* La4CuCrO8 [P4/mmm, no. 123]: PBE+U lattice constant a 4.053 Å, unit-cell edge length c 12.61 Å